| compound | symmetry | system | functional | remark | result |
|---|---|---|---|---|---|
| indium monoarsenide | #216 | extrinsic Frank partial, b = 1/3⟨111⟩, ξ = ⟨110⟩, SF plane (111), best core geometry from the search, dipole configuration under periodic boundary conditions, core spacing 22 Å | r2SCAN | not checked against measurements | minimum relative change in atomic Voronoi volume at the In core, relative to bulk -9.2 %; max. ΔV/V$_{bulk}$ of the atomic Voronoi cells at the In core 9.6 % |
| boron monophosphide | #216 | extrinsic Frank partial, Burgers vector 1/3⟨111⟩, line along ⟨110⟩, fault plane (111), core structure: 5/7 ring, with every atom fourfold, dipole array with cores 16 Å apart | r2SCAN | not checked against measurements | minimum relative change in atomic Voronoi volume at the B core, relative to bulk -13.8 %; max. ΔV/V$_{bulk}$ of the atomic Voronoi cells at the B core 13.0 % |
| elemental tantalum | #229 | 1/2⟨111⟩ dislocation of edge character, b = 1/2⟨111⟩, line direction ⟨112⟩, slip plane (110), periodic dislocation dipole, core separation 25 Å | PBEsol | not checked against measurements | lower bound of the signed atomic volume change (Voronoi, vs. bulk) at the core -3.7 %; max[(V$_{Voronoi}$ − V$_{bulk}$)/V$_{bulk}$] over core atoms 11.0 %; w$_{edge}$ (25–75% of the edge slip) 7.2 angstrom |
| cadmium(II) telluride | #216 | Shockley partial with its Burgers vector at 90° to the dislocation line, Burgers vector b = 1/6⟨112⟩, ξ = ⟨110⟩, glide on (111), lowest-energy core configuration among those tried, dipole supercell, d$_{core}$–core = 21 Å | r2SCAN | not checked against measurements | minimum relative change in atomic Voronoi volume at the Te core, relative to bulk -3.4 %; max. ΔV/V$_{bulk}$ of the atomic Voronoi cells at the Te core 3.8 % |
| BN | F-43m | Frank partial of interstitial type, Burgers vector 1/3⟨111⟩, line along ⟨110⟩, fault plane (111), lowest core structure found, dipole array with cores 12 Å apart | r2SCAN | not checked against measurements | minimum relative change in atomic Voronoi volume at the N core, relative to bulk -13.1 %; max. ΔV/V$_{bulk}$ of the atomic Voronoi cells at the N core 16.7 % |
| boron monoarsenide | #216 | intrinsic Frank partial, Burgers vector 1/3⟨111⟩, line along ⟨110⟩, fault plane (111), core structure: 5/7 ring, with every atom fourfold, dipole array with cores 14 Å apart | r2SCAN | not checked against measurements | minimum relative change in atomic Voronoi volume at the As core, relative to bulk -11.3 %; max. ΔV/V$_{bulk}$ of the atomic Voronoi cells at the As core 17.3 % |